monoclinic CdZn2SSe2 (Cm), (010) facet, 4.1 Å film / HSE06+D3(BJ) / calculated smallest direct gap 3.293 eV
Zn2SnGeN4 (Pc) / DFT-r2SCAN / hole mass (harmonic mean over directions) 0.379 m_e